Simulation summary

Formula & Space group & Case & Theory & Remark & Theoretical VBM–CBM gap [eV] & expt. \\
\hline
LaOF & F-43m & - & HSE06 hybrid DFT & - & 6.7 & - \\
RaWOS3 & P1, No. 1 & - & HSE06 hybrid DFT & - & 2.8 & - \\
Ba2PtAu & Fm-3m, No. 225 & spin-restricted & GGA-PBE & - & 0.0 & - \\
CuNb2PS2 & P6_3mc, No. 186 & - & r2SCAN meta-GGA & - & 0.0 & - \\
PbBiVO5 & C2/m, No. 12 & - & r²SCAN+rVV10 & - & 2.6 & - \\
double perovskite Ba2MgWO6 & Fm-3m & - & r2SCAN meta-GGA & - & 3.3 & - \\
Li2Cu3Ge & R-3m, No. 166 & - & r2SCAN meta-GGA & - & 0.0 & - \\
defect chalcopyrite CdGa2S4 & I-4, No. 82 & - & HSE06 hybrid DFT & - & 3.3 & band gap 3.44 eV (defect chalcopyrite, 298 K) \\
ErLuCl6 & Amm2, No. 38 & - & HSE06 hybrid DFT & 4f levels left out & 4.9 & - \\
BaIr2B2 & I4/mmm, No. 139 & - & r2SCAN meta-GGA & - & 0.0 & - \\
BiBO3 & P2_1/c, No. 14 & - & HSE06 hybrid DFT & - & 4.2 & - \\
MgIr2B2 & Fddd, No. 70 & - & r2SCAN meta-GGA & - & 0.0 & - \\
Nb3Ru2CuSn3 & Cc, No. 9 & - & HSE06 hybrid DFT & - & 0.9 & - \\
perovskite KMgF3 & - & - & GW (G₀W₀@r²SCAN) & - & 12.5 & - \\
SrPdCl4 & I4/mcm, No. 140 & - & HSE06 hybrid DFT & - & 2.5 & - \\
YAl4 & Cmmm & - & r2SCAN meta-GGA & - & 0.0 & - \\